{"compound": "CuAu-ordered AlGaN2", "space_group": "P-4m2", "system": "1 + 1 superlattice", "method": "evGW0@r2SCAN", "calculated band gap [eV]": 4.66}
{"compound": "CaMg5Se6", "space_group": "C2/m", "method": "HSE06", "calculated band gap [eV]": 3.03}
{"compound": "KNbO3", "space_group": "P4mm", "system": "-1.5% uniaxial strain along [001]", "method": "DD-RSH-CAM", "calculated band gap [eV]": 3.93}
{"compound": "AuZn", "space_group": "P4/nmm", "system": "on the lattice of AuAl", "method": "HSE06", "calculated band gap [eV]": 0.00, "experiment": "unstrained AuZn (CsCl type, Pm-3m): band gap 0 eV (a metal, no gap)"}